DFT (r2SCAN) gives hexagonal AuTiZn [P6<sub>3</sub>/mmc] a reflectance (450 nm) of 50 %, a reflectance (550 nm) of 59 %, a reflectance (633 nm) of 62 % and a reflectance (650 nm) of 62 %.
DFT (r2SCAN) predicts that La2MnZn3Ge4 [P-4m2] has a field gradient Vzz (La) of -1.81 ×10²¹ V/m², a field gradient's asymmetry (La) of 0.83, a quadrupole coupling size (La) of 9.01 MHz, a highest NQR line (La) of 1.79 MHz, a field gradient Vzz (Mn) of -1.49 ×10²¹ V/m² and a field gradient's asymmetry (Mn) of 0.00.
DFT (r2SCAN) predicts that BaMg2In2 [I4/mmm] has a bulk modulus of 37 GPa.
DFT (r2SCAN) predicts that Ti3Sb [Pm-3m] has a net moment of 0.0 μB/atom.
r2SCAN+rVV10 shifted to the HSE06 gap predicts that monoclinic CsFH<sub>3</sub>O<sub>3</sub>P [P2<sub>1</sub>/c] has a refractive index at 589 nm (at 30° from a) of 1.54, a refractive index at 589 nm (along b) of 1.54 and a refractive index at 589 nm (at 31° from c) of 1.58.
DFT (r2SCAN) gives tetragonal Ag<sub>3</sub>Ba<sub>2</sub>Ga<sub>4</sub>Zn [P-4m2] a unscreened plasma energy of free electrons of 4.38 eV, a least unscreened plasma energy over polarisations of 3.06 eV, a lowest plasmon of 10.80 eV, a plasmonic quality −ε1/ε2 at 633 nm of 0.63, a sunlight absorbed by an opaque piece of 34 % and a daylight through a 10 nm film of 31 %.
r2SCAN + SOC predicts that AuBrCs2 [P4/mmm] has a valence spin splitting of 0.00 meV, a valence spin splitting coefficient α of 0.00 eV Å, a conduction spin splitting of 0.00 meV and a conduction spin splitting coefficient α of 0.00 eV Å.
hybrid DFT (HSE06) predicts that tetragonal Ce<sub>4</sub>LiS<sub>5</sub> [I4/m] has a calculated band gap of 0.0 eV.
r2SCAN+rVV10 gives monoclinic C<sub>2</sub>H<sub>6</sub>S<sub>2</sub> [P2<sub>1</sub>/c] a calculated least direct gap of 3.97 eV.
r2SCAN+rVV10 predicts that MnC12N4H8Se2Cl2 [No. 2] has a mean spins with what they induce (Mn) of 5 μB.
DFT (r2SCAN) gives orthorhombic IrLaPd [Imma] a plasma frequency of 3.41 eV, a rms Fermi velocity of 3.80 ×10⁵ m/s, a resistivity times mean free path of 16.7 ×10⁻¹⁶ Ω m², a lowest plasma frequency of 3.14 eV, a highest plasma frequency of 3.65 eV and a resistivity times mean free path along best axis of 15.0 ×10⁻¹⁶ Ω m².
r2SCAN+U gives triclinic Co<sub>2</sub>Fe<sub>6</sub>Mo<sub>8</sub>O<sub>45</sub>Sr<sub>16</sub> [P1] an energy of formation of -2.5 eV/atom.
r2SCAN+rVV10 shifted to the HSE06 gap predicts that C11H15NO2 [P21] has a refractive index at 589 nm (at 44° from c) of 1.66, a refractive index at 589 nm (along b) of 1.71 and a refractive index at 589 nm (at 37° from a) of 1.79.
hybrid DFT (HSE06) gives monoclinic GeK<sub>4</sub>P<sub>4</sub>S<sub>12</sub> [C2/c] a calculated band gap of 3.2 eV. As measured, GeK4P4S12 (monoclinic) has a band gap of 3.0 eV (single crystal).
r2SCAN+U gives monoclinic K<sub>2</sub>Fe<sub>3</sub>(P<sub>2</sub>O<sub>7</sub>)<sub>2</sub>·2H<sub>2</sub>O [P2<sub>1</sub>/c] a calculated band gap of 3.2 eV.
r2SCAN+rVV10 gives monoclinic AgKLuTe<sub>3</sub> [P2<sub>1</sub>/m] a states at the Fermi level of 0.35 per eV per atom.